Computed values

hybrid DFT (HSE06) run on ordered InAs0.25P0.75 (space group P-43m, cubic), Mn at an interstitial site (Mn_i), ordered alloy (remark: this charge state isn't settled) finished: closest manganese–phosphorus distance, charge state +2 = 2.51 Å